formula, space group, case, functional, average nearest-neighbor distance ⟨d_NN⟩ [angstrom], film thickness (nucleus to nucleus) [angstrom], smallest interatomic separation [angstrom]
HfZr₂N₃(001), I4/mmm, film 13.6 angstroms in thickness, PBEsol, 2.213, 11.39, 2.129